Be3Zn2Te5 (R3m) was studied in MACE-MPA-0+D3(BJ) (machine-learned potential), where its E_form equals -0.3 eV/atom.

aluminum hydride (R-3c) was studied in RPA@r²SCAN, where its E_form equals -0.1 eV/atom. In the lab, it shows a formation enthalpy of -0.0296 eV/atom (hexagonal, 298.15 K, decomposition calorimetry).

Within HSE06, CsK2BiF6 (R3) is found to have an E_form of -2.7 eV/atom.

Within rMS-RPBEl, InGaNBi (P3m1) is found to have an E_form of 0.3 eV/atom.

Within MACE-MPA-0 (machine-learned potential), MgCu4Zn2Ga (P4/mmm) is found to have an E_form of -0.1 eV/atom.

Within r2SCAN, Fr2NbSeI5 (I4mm) is found to have an E_form of -1.3 eV/atom.

Within HSE06, WNb2AlC2 (P3m1) (remark: doubtful: it includes the strain energy of another functional's geometry) is found to have an E_form of -0.4 eV/atom.

CuAgGa2Se2Te2 (P1) was studied in r2SCAN, where its E_form equals -0.4 eV/atom.